Calculated properties

r2SCAN+rVV10 run on monoclinic CaSbCl6 (C2/m) finished: net spin moment = 0.00 μ_B/atom
r2SCAN+U+rVV10 run on trigonal NiHfBr6 (P-31c) finished: net spin moment = 0.00 μ_B/atom
r2SCAN+U run on monoclinic MgNi2(SeO3)2Cl2 (C2/m) finished: net spin moment = 0.00 μ_B/atom
DFT-r2SCAN run on tetragonal LaFe2Al9 (I41/amd) finished: net spin moment = 0.00 μ_B/atom